Simulation summary

compound	space group	case	theory	remark	result
tetragonal Co-Pt-Cu compound Co4Pt5Cu	#123	-	PBEsol	-	magnetic moment per atom 0.92 μB/atom
tetragonal Ti-Fe-Al compound Ti2Fe3Al	#123	+2% uniaxial strain along [001]	EAM (force field)	-	E_strained − E_unstrained 0.569 meV/atom; uniaxial stress σ (positive in tension) 0.629 GPa
TiMo2Cu	P4mm	-	RPA@r2SCAN	-	ΔHf 0.03 eV per atom
orthorhombic CsLiFeS2 (cesium lithium iron sulfide)	#67	spins parallel	TASK	-	highest spin moment of any atom 3.470 μB
cubic GeH4	#217	at 1 GPa	HSE06+D3	-	volume 12.8 Å³/atom
La3Zn2Sn2	Immm	-	MACE-MPA-0 (machine-learned potential)	-	lowest q = 0 optical phonon frequency ν_opt (minus sign if imaginary) 38.58 1/cm
rhombohedral Cu2S3 (copper sulfide)	#166	-	rMS-RPBEl	doubtful: it includes the strain energy of another functional's geometry	ΔHf 0.25 eV per atom
tetragonal ordered Fe2NiIn0.5Ga0.5	#115	on the lattice of Fe4Ni2AlGa	PBEsol+DMFT	-	maximum long-time d-shell magnetic moment in the paramagnetic phase 2.410 μB; largest instantaneous d-shell magnetic moment 2.659 μB